Calculated properties

When an atomically thin sheet of ordered HfSe1.5S0.5 (space group No. 8) (1L) is calculated with PBE+D3(BJ), the electron affinity (EA) is 5.04 eV.

We ran DFT-PBEsol on TiGeO4(010) surface (space group No. 65) (6.4 Å slab) and found that its electron affinity (EA) is 6.06 eV.

We ran HSE06@PBE on the (11-20) surface of GaBP2 (space group P3m1) (3.5 Å film) and found that its electron affinity (EA) is 4.05 eV.

When an atomically thin sheet of ordered WSe1.5S0.5 (space group No. 8) (2L) is calculated with HSE06@PBE, the electron affinity (EA) is 3.36 eV.